Simulation summary

LaMn₂Ge₂N (Cmmm), (001) plane strained biaxially by -1% by HSE03 → volume 16.7 Å³ per atom
CaCu2Ga3 (P6/mmm) by vdW-DF2 → volume 19.3 Å³ per atom
Tl₂NiBr₅ (I4mm) by r2SCAN meta-GGA → volume 32.3 Å³ per atom
LaLu₂Ag (P4mm) by r2SCAN+SOC → density of states within about 0.4 eV of the Fermi level 1.268 states/eV per atom